r2SCAN+SOC gives orthorhombic nickel germanide [Pnma, No. 62] (-0.8% biaxial strain in the (010) plane) a density of states within about 0.2 eV of the Fermi level of 0.299 states/eV per atom, an energy relative to the unstrained cell of 0.707 meV/atom and a mean in-plane stress, positive in tension of -1.326 GPa.
LAK predicts that titanium mononitride has a density of states within about 0.2 eV of the Fermi level of 0.427 states/eV per atom and a mean Fermi velocity of 7.040 10⁵ m/s.
MS-B86bl predicts that the Ti-Cu-Zn-Cd compound TiCuZnCd [Pmmm, No. 47] (on the lattice of TiCuZnAl) has a density of states within about 0.2 eV of the Fermi level of 1.005 states/eV per atom and a mean Fermi velocity of 3.293 10⁵ m/s.
r²SCAN predicts that BaIrGe [P4/nmm] has a density of states within about 0.2 eV of the Fermi level of 0.627 states/eV per atom, a shear modulus (Hill average) of 18.81 GPa, a Young's modulus (Hill average) of 46.82 GPa, an elastic constant C11 of 112.5 GPa, an elastic constant C12 of 26.88 GPa and an elastic constant C13 of 10.97 GPa.
r2SCAN+rVV10 predicts that the W-Pt-Ni compound W2PtNi [Pmm2, No. 25] has a density of states within about 0.2 eV of the Fermi level of 0.628 states/eV per atom and a mean Fermi velocity of 3.978 10⁵ m/s.
r²SCAN predicts that the Mg-Sn compound MgSn2 [C2/c, No. 15] has a density of states within about 0.2 eV of the Fermi level of 0.431 states/eV per atom, a Drude plasma energy (mean over directions) of 7.096 eV and a resistivity times mean free path, ρλ (mean over directions) of 10.44 10⁻¹⁶ Ω m².
r²SCAN gives tantalum digermanide [P6422, No. 181] (on the lattice of TaSi2) (remark: doubtful) a density of states within about 0.2 eV of the Fermi level of 0.323 states/eV per atom.
optB88-vdW gives the V-Fe compound V2Fe [P-3m1, No. 164] (on the lattice of V2Ru) a density of states within about 0.2 eV of the Fermi level of 0.770 states/eV per atom.